[rev-vdW-DF2] KMoCl4 (C2): volume = 25.3 Å³ per atom
[r2SCAN linear response, Monte Carlo] TiOCl (Pmmn): Néel temperature by linear response = 29 K
[r2SCAN+rVV10] CsVCl3 (P6_3/mmc): energy of formation = -2.10 eV per atom
[r2SCAN] TiGe2 (I4/mmm): energy of formation = -0.21 eV per atom
[r2SCAN+rVV10] CuBr2 (Pbca): largest altermagnetic splitting = 0.13 eV, mean altermagnetic splitting = 0.027 eV, lead of the best altermagnetic order over the best other = 0.2 meV per magnetic atom
[r2SCAN] Ac4Cu3RhO12 (C2/m): energy of formation = -2.29 eV per atom
[r2SCAN] FeCo3 (Immm): volume = 11.2 Å³ per atom
[PBE] ZrTi2N3I3 (Pmmn): energy of formation = -1.23 eV per atom
[r2SCAN] CaAg2GeS4 (Pmn2_1): energy of formation = -0.81 eV per atom
[the learned potential PET-OMATPES, at its own relaxed structure and not DFT's] Cs3CuCoO5 (P2_1): volume in a learned potential, at its own relaxed structure = 21.49 Å³ per atom, formation energy in a learned potential, at its own relaxed structures = -1.253 eV per atom, energy above rivals in a learned potential, at its own relaxed structures = 45 meV per atom
[rev-vdW-DF2] NHS2F6 (Imm2): energy of formation = -1.25 eV per atom
[r2SCAN] LiMgN (P4_2/mmc): net moment = 0.00 μB per atom
[r2SCAN+U] V2B2O5 (P-1): energy of formation = -2.45 eV per atom
[r2SCAN+U] FrFeF3 (C2/m): volume = 17.9 Å³ per atom
[r2SCAN+U] Ni3F10 (P-1): net moment = 0.15 μB per atom
[a learned potential, harmonic, on a structure that the potential relaxed and DFT didn't] LiCd2AlS4 (I-4): lowest optical phonon at Γ (negative if imaginary) by a learned potential = 68 cm⁻¹, highest phonon at Γ without the LO shift by a learned potential = 452 cm⁻¹, lowest phonon among the waves that double the cell (negative if imaginary) by a learned potential = 48 cm⁻¹, most imaginary phonon (negative, or 0 if there is none) by a learned potential = 0 cm⁻¹, top of the phonon spectrum by a learned potential = 490 cm⁻¹, mean phonon frequency by a learned potential = 243 cm⁻¹